{"formula": "Ni2In-type Rb2S", "sg": "P6_3/mmc, #194", "xc": "DFT (PBEsol)", "D_calc [g/cm³]": 3.542, "mean nearest-neighbour distance [Å]": 3.324, "a-axis length [Å]": 5.471, "lattice parameter c [Å]": 7.342, "shortest interatomic distance involving Rb [Å]": 3.159, "lab value": "Rb2S (Fm-3m): density = 2.91 g/cm³ (293 K)"}
{"formula": "HgSTe4", "sg": "Pmmn, #59", "case": "at 1.5 GPa", "xc": "DFT (r2SCAN)", "D_calc [g/cm³]": 7.229, "mean nearest-neighbour distance [Å]": 2.794, "shortest bond length from Hg to its first coordination sphere [Å]": 2.935, "longest Hg bond length in the first coordination shell [Å]": 3.117, "change in cell volume [%]": -13.99}
{"formula": "K2Sr2Si2O7", "sg": "P-3, #147", "xc": "SevenNet-0 (machine-learned potential)", "remark": "without LO-TO splitting", "maximum zone-center phonon frequency (no LO-TO splitting) [cm-1]": 975}
{"formula": "Sn2GeSiO6", "sg": "R3, #146", "xc": "HSE06@PBE", "theoretical electronic band gap [eV]": 2.67}
{"formula": "Pb2RuNbO6", "sg": "P4/mmm, #123", "xc": "DFT (r2SCAN)", "remark": "doubtful: it includes the strain energy of another functional's geometry", "formation energy [eV/atom]": -1.75}
{"formula": "Ca2TiSnO6", "sg": "P4/mmm, #123", "xc": "MACE-MPA-0 (machine-learned potential)", "bulk elastic modulus [GPa]": 169}
{"formula": "2H-WSSe", "sg": "P63mc", "case": "+2% biaxial strain in the (0001) plane", "xc": "DFT (LDA)", "electron effective mass [m_e]": 0.53}
{"formula": "TaWTe4", "sg": "P-6m2, #187", "xc": "rev-vdW-DF2", "formation energy [eV/atom]": -0.17}
{"formula": "Nb4Ge3C", "sg": "P-43m, #215", "xc": "PET-MAD-S 1.6 (machine-learned potential)", "elastic constant C11 [GPa]": 111.5, "elastic constant C12 [GPa]": 103.0, "elastic constant C44 [GPa]": -15.96}
{"formula": "AlNi", "sg": "R-3m", "xc": "AM05", "formation energy [eV/atom]": -0.42, "lab value": "AlNi (CsCl type, Pm-3m): formation enthalpy = -28.3 kcal/mol (298 K)"}
{"formula": "Mg3O2Te", "sg": "P-3m1, #164", "xc": "DFT (PBE)", "formation energy [eV/atom]": -1.63}
{"formula": "Mn2SiTeO7", "sg": "Cm, #8", "xc": "WC", "largest atomic spin magnetic moment [Bohr magnetons]": 3.598}
{"formula": "Fe4Co3Ni", "sg": "Cmmm", "xc": "DFT (PBEsol)", "magnetization M [μB/atom]": 2.09}
{"formula": "Cs2CO3", "sg": "P6_3/mcm, #193", "xc": "MACE-MPA-0 (machine-learned potential)", "formation energy [eV/atom]": -1.79, "lab value": "Cs2CO3 (P21/c): formation enthalpy = -274.2 kcal/mol (298 K)"}
{"formula": "SnWS2Se2", "sg": "P3m1, #156", "xc": "rev-vdW-DF2", "mean atomic volume [Å³/atom]": 21.9}
{"formula": "W6RuPt", "sg": "P4/mmm, #123", "xc": "MACE-MPA-0 (machine-learned potential)", "elastic constant C44 [GPa]": 51.04, "VRH Poisson's ratio": 0.431, "longitudinal sound velocity v_l (polycrystalline) [km/s]": 4.182, "isotropic aggregate V_S [km/s]": 1.459, "elastic-constant Debye temperature T_D [K]": 197.5}
{"formula": "TlI", "sg": "Cmcm, #63", "xc": "HSE06@PBE", "theoretical electronic band gap [eV]": 2.53, "lab value": "band gap = 2.8 eV"}
{"formula": "rock-salt TiC", "sg": "Fm-3m", "xc": "DFT (LDA)", "remark": "without LO-TO splitting", "maximum zone-center phonon frequency (no LO-TO splitting) [cm-1]": 553}
{"formula": "MgSnTe2", "sg": "P4/mmm", "xc": "MACE-MPA-0 (machine-learned potential)", "mean atomic volume [Å³/atom]": 30.0}
{"formula": "NbSiC2", "sg": "P3m1, #156", "xc": "PET-OMat-S (machine-learned potential)", "mean atomic volume [Å³/atom]": 12.5}
{"formula": "Cu2NiAl", "sg": "F-43m", "case": "on the lattice of Cu2NiSn", "xc": "DFT (PBE)", "mean nearest-neighbour distance [Å]": 2.629, "mean bond length between the Al site and its 8 nearest neighbours [Å]": 2.629}
{"formula": "Na2BiNbO6", "sg": "R3, #146", "case": "on the lattice of Na2TaNbO6", "xc": "vdW-DF-C09", "hole conductivity effective mass (directional harmonic mean) [m_e]": 5.162}
{"formula": "RuFe3Pb4", "sg": "R3, #146", "xc": "DFT (PBEsol)", "N(E) within ~0.2 eV of E_F [states/eV per atom]": 0.639, "electron spin polarization in an energy window around E_F [%]": -37.35, "largest atomic spin magnetic moment [Bohr magnetons]": 2.416}
{"formula": "Sr3ZrTi2O9", "sg": "P-3m1, #164", "case": "+0.75% shear strain between [11-20] and [0001]", "xc": "WC", "electron effective mass [m_e]": 0.56}